First-principles data

r2SCAN+rVV10 run on α-cristobalite SiO2(101) with 4.9 single silanols per nm², band of the antisymmetric N-C stretch of CH3 bonded to N (2 modes per cell) at the reacting site after the step Hf-O-H* + Hf(NMe2)4 → Hf-O-Hf(NMe2)3* + HNMe2 (earlier: HfCl4 binds at O-H and loses Cl as HCl, then H2O replaces the grafted group's Cl with OH, releasing HCl (three times)), 1.6 nm² cell (remark: such values missed their lab check in r2SCAN+rVV10; the product may have lower forms) finished: harmonic wavenumber (intensity-weighted mean) = 1177 cm-1